DFT results

According to CHGNet 0.3.0 (machine-learned potential), orthorhombic TiMnFePt [Pmmm] (uniaxial ε_[001] = +2.4%, ε⊥ = 0) has an energy relative to the unstrained cell of 4.112 meV/atom and a uniaxial stress, positive in tension of 3.772 GPa.
At the PBEsol level, rhombohedral Pb₂CdSnTe₄ [R3m] (uniaxial ε_[0001] = -1.5%, ε⊥ = 0) shows an energy relative to the unstrained cell of 1.537 meV/atom and a uniaxial stress, positive in tension of -0.995 GPa.
At the r2SCAN level, scheelite-type lutetium vanadate [I4₁/a] (-2.4% isotropic strain within the (110) plane) shows an energy relative to the unstrained cell of 10.69 meV/atom and a mean in-plane stress, positive in tension of -5.453 GPa.
According to PET-OMat-S (machine-learned potential), hexagonal MgNi₂Te₃ [P6₃22] (-1.6% isotropic strain within the (0001) plane) has an energy relative to the unstrained cell of 2.816 meV/atom and a mean in-plane stress, positive in tension of -1.317 GPa.
At the PBEsol level, orthorhombic ordered Cu₂HgSn₀.₅Ge₀.₅Se₄ [Amm2] (shear strain of +0.75% between the [010] and [100] directions) shows an energy relative to the unstrained cell of 0.044 meV/atom and a shear stress of 0.089 GPa.
At the MEAM (force field) level, monoclinic MnNi₂ [P2₁/m] (-1.5% axial strain in the [100] direction) shows an energy relative to the unstrained cell of 1.731 meV/atom and a uniaxial stress, positive in tension of -3.313 GPa.
At the LDA level, rhombohedral ordered Hg₀.₈Zn₀.₂Se₀.₄Te₀.₆ [R3m] (shear strain of +1.5% between the [0001] and [1-100] directions) shows an energy relative to the unstrained cell of 0.280 meV/atom and a shear stress of 0.194 GPa.
At the rigid-ion Morse (force field) level, K2NiF4-type dicalcium germanate (-0.75% isotropic strain within the (001) plane) shows an energy relative to the unstrained cell of 1.083 meV/atom and a mean in-plane stress, positive in tension of -2.012 GPa.
At the r2SCAN level, orthorhombic copper zinc silicon selenide [Pmn2₁] (+2% isotropic strain within the (010) plane) shows an energy relative to the unstrained cell of 6.487 meV/atom and a mean in-plane stress, positive in tension of 2.455 GPa.
At the PET-OMat-S (machine-learned potential) level, hexagonal CaIn₂ [P6₃/mmc] (+1.5% isotropic strain within the (11-20) plane) shows an energy relative to the unstrained cell of 2.637 meV/atom and a mean in-plane stress, positive in tension of 0.967 GPa.
At the PET-OMat-S+D3(BJ) (machine-learned potential) level, GeSe2 [P41212] (+3% shear strain between [100] and [001]) shows an energy relative to the unstrained cell of 1.878 meV/atom and a shear stress of 0.785 GPa.
At the PBEsol level, monoclinic TiSnPt₂S₈ [C2/m] (-0.8% axial strain in the [001] direction) shows an energy relative to the unstrained cell of 0.328 meV/atom and a uniaxial stress, positive in tension of -0.560 GPa.
According to r2SCAN+D3(BJ), beta-indium(II) selenide (+2% axial strain in the [0001] direction) has an energy relative to the unstrained cell of 1.012 meV/atom and a uniaxial stress, positive in tension of 0.514 GPa.
At the SevenNet-l3i5+D3(BJ) (machine-learned potential) level, In4AlPAs4 [Cm] (+2% biaxial strain in the (001) plane) shows an energy relative to the unstrained cell of 5.931 meV/atom and a mean in-plane stress, positive in tension of 1.761 GPa.
According to MACE-MPA-0 (machine-learned potential), tetragonal ZrNi₂Si₂ [I4/mmm] (+2% isotropic strain within the (100) plane) has an energy relative to the unstrained cell of 8.888 meV/atom and a mean in-plane stress, positive in tension of 4.946 GPa.
According to MEAM (force field), Pt4Cu3 [R3] (-1.5% uniaxial strain along [1-100]) has an energy relative to the unstrained cell of 1.437 meV/atom and a uniaxial stress, positive in tension of -2.243 GPa.
According to PBEsol, tetragonal CdSn₄Se₅ [I4/m] ((001) in-plane biaxial strain of +1.5%, no out-of-plane cell relaxation) has an energy relative to the unstrained cell of 4.759 meV/atom and a mean in-plane stress, positive in tension of 2.082 GPa.
According to PET-OMAD-S (machine-learned potential), monoclinic tantalum diarsenide [C2/m] (+3% axial strain in the [010] direction) has an energy relative to the unstrained cell of 7.124 meV/atom and a uniaxial stress, positive in tension of 4.480 GPa.
At the LDA level, B1 yttrium mononitride ((111) in-plane biaxial strain of -1.5%, no out-of-plane cell relaxation) shows an energy relative to the unstrained cell of 8.865 meV/atom and a mean in-plane stress, positive in tension of -7.004 GPa.
At the MACE-MPA-0 (machine-learned potential) level, Ta2Mn3Al [Cmmm] (-2.4% biaxial strain in the (001) plane) shows an energy relative to the unstrained cell of 18.80 meV/atom and a mean in-plane stress, positive in tension of -9.064 GPa.
According to HISS, orthorhombic Co₇Ni₅ [Pmm2] (+3% axial strain in the [001] direction) (remark: doubtful) has an energy relative to the unstrained cell of -16.89 meV/atom and a uniaxial stress, positive in tension of 2.091 GPa.
According to CHGNet 0.3.0 (machine-learned potential), tetragonal V₅Pd [P4/mmm] (+1.6% isotropic strain within the (001) plane) has an energy relative to the unstrained cell of 3.395 meV/atom and a mean in-plane stress, positive in tension of 2.352 GPa.
At the r2SCAN level, Rb2KAg3Sb2 [R-3m] (+2% biaxial strain in the (10-10) plane, other dimensions held) shows an energy relative to the unstrained cell of 3.642 meV/atom and a mean in-plane stress, positive in tension of 0.852 GPa.
According to r2SCAN, orthorhombic Al₄N₂AsSb [Pmm2] (-1% isotropic strain within the (100) plane) (remark: doubtful: the k-mesh, or the interpolation on it, may be too coarse) has an energy relative to the unstrained cell of 2.357 meV/atom and a mean in-plane stress, positive in tension of -2.257 GPa.
At the EAM (force field) level, orthorhombic Ni₅Ag₃ [Fmmm] (-3.6% axial strain in the [100] direction) shows an energy relative to the unstrained cell of 5.576 meV/atom and a uniaxial stress, positive in tension of -3.975 GPa.
According to PET-OMAD-S (machine-learned potential), monoclinic Ni₃Sn₄ [C2/m] (shear strain of +4.5% between the [001] and [010] directions) has an energy relative to the unstrained cell of 5.841 meV/atom and a shear stress of 2.343 GPa.
According to MACE-MPA-0 (machine-learned potential), orthorhombic Co₂Pd₆Ni [Fmmm] (+1.5% isotropic strain within the (001) plane) has an energy relative to the unstrained cell of 3.671 meV/atom and a mean in-plane stress, positive in tension of 2.660 GPa.
According to PBEsol, orthorhombic ordered Ba₀.₅Ca₀.₅Pb₂ [Pnma] (+3% isotropic strain within the (010) plane) (remark: doubtful) has an energy relative to the unstrained cell of 11.33 meV/atom.
According to MACE-MPA-0 (machine-learned potential), Cu3Au-type PtCu₃ (-3% axial strain in the [110] direction) has an energy relative to the unstrained cell of 6.871 meV/atom and a uniaxial stress, positive in tension of -5.998 GPa.
At the SCAN+rVV10 level, tetragonal SiGe₄C₃ [I-42m] (+3% isotropic strain within the (100) plane) shows an energy relative to the unstrained cell of 21.83 meV/atom and a mean in-plane stress, positive in tension of 7.986 GPa.
At the PET-OMAD-S (machine-learned potential) level, monoclinic ordered Cu₂ZrTe₂.₅S₀.₅ [Cm] ((001) in-plane biaxial strain of +4.5%, no out-of-plane cell relaxation) shows an energy relative to the unstrained cell of 32.29 meV/atom and a mean in-plane stress, positive in tension of 4.459 GPa.
According to PET-OMat-S (machine-learned potential), rhombohedral ordered Hf₀.₇₅Ti₀.₂₅Fe₂ [R3m] (+1.5% isotropic strain within the (10-10) plane) has an energy relative to the unstrained cell of 4.339 meV/atom and a mean in-plane stress, positive in tension of 3.433 GPa.